Q: What does LAK give for orthorhombic WSiO4 (Pmm2, No. 25) (Pmm2 ordering, 40% unlike pairs) (remark: doubtful: it includes the strain energy of another functional's geometry)?
A: The energy difference ΔE with respect to the I41md ordered configuration is -18.20 meV atom⁻¹.

Q: What does MACE-MPA-0 (machine-learned potential) give for Zr4NO (Cmmm)?
A: The energy difference ΔE with respect to the I41md ordered configuration is -1.057 meV atom⁻¹.

Task: estimate the HSEsol result for orthorhombic IrAlO4 (Cmmm, No. 65) (remark: doubtful: it includes the strain energy of another functional's geometry).
Answer: energy difference ΔE with respect to the I41md ordered configuration 63.63 meV atom⁻¹

Q: What does HSE06 give for orthorhombic GeSnC (F222, No. 22) (remark: doubtful: it includes the strain energy of another functional's geometry)?
A: The energy difference ΔE with respect to the I41md ordered configuration is 3.284 meV atom⁻¹.